DFT (r2SCAN) run on Ba2MgH6 (P-3m1) finished: static dielectric constant for point-charge screening = 13.7
DFT (r2SCAN) run on ordered Na₀.₂₅Li₀.₇₅H (Pm3̄m) finished: static dielectric constant for point-charge screening = 21.9
DFT (r2SCAN) run on sodium yttrium oxide (C2/m) finished: static dielectric constant for point-charge screening = 15.9
DFT (r2SCAN) run on c-sodium tetrathioantimonate finished: static dielectric constant for point-charge screening = 14.6
DFT (r2SCAN) run on InGe₂TaO₈ (C2/c) finished: static dielectric constant for point-charge screening = 22.2
r²SCAN+rVV10 run on Mg3PCl3 (Pm-3m) finished: static dielectric constant for point-charge screening = 13.3
DFT (r2SCAN) run on RaBa₃O₄ (I4̄3m) finished: static dielectric constant for point-charge screening = 67.6